{"compound": "Cr5Se8", "space_group": "C2/m, #12", "system": "(100)-oriented surface, slab: large", "method": "RPBE", "RPBE ΔE_ads(*H) [eV]": -0.32, "ΔE_OH* (RPBE) [eV]": 0.88, "E_ads(H) − E_ads(OH) (RPBE) [eV]": -1.20}
{"compound": "Hf2Ni3Pd3", "space_group": "P3m1, #156", "system": "(0001)-oriented surface, slab: large", "method": "RPBE", "RPBE ΔE_ads(*H) [eV]": -0.52, "ΔE_CO* (RPBE) [eV]": -1.03, "E_ads(H) − E_ads(CO) (RPBE) [eV]": 0.51}
{"compound": "L12 Ni3Ge", "space_group": "Pm-3m, #221", "system": "(111)-oriented surface, slab: large", "method": "RPBE", "RPBE ΔE_ads(*H) [eV]": -0.78, "ΔE_CH3* (RPBE) [eV]": 0.50, "E_ads(H) − E_ads(CH3) (RPBE) [eV]": -1.28}
{"compound": "RhCuAl2", "space_group": "Cmme, #67", "system": "(010)-oriented surface", "method": "RPBE", "RPBE ΔE_ads(*H) [eV]": -0.07}
{"compound": "Pt3B", "space_group": "P222_1, #17", "system": "(010)-oriented surface, slab: large", "method": "RPBE", "RPBE ΔE_ads(*H) [eV]": -0.20, "RPBE ΔE_ads(*S) [eV]": -0.67, "RPBE adsorption energy difference E_ads(H) − E_ads(S) [eV]": 0.47}
{"compound": "Ni2VPb", "space_group": "P4/nmm", "system": "(001) surface, slab: large", "method": "RPBE", "RPBE ΔE_ads(*H) [eV]": -0.20, "ΔE_OH* (RPBE) [eV]": 0.78, "E_ads(H) − E_ads(OH) (RPBE) [eV]": -0.98}
{"compound": "NbGeSb", "space_group": "P4/nmm, #129", "system": "(001)-oriented surface", "method": "RPBE", "RPBE ΔE_ads(*H) [eV]": 0.31, "ΔE_CH3* (RPBE) [eV]": 0.82, "E_ads(H) − E_ads(CH3) (RPBE) [eV]": -0.50}
{"compound": "LaIr2Si", "space_group": "I41/amd", "system": "(001) surface", "method": "RPBE", "RPBE ΔE_ads(*H) [eV]": -0.27, "ΔE_CO* (RPBE) [eV]": -1.66, "E_ads(H) − E_ads(CO) (RPBE) [eV]": 1.39}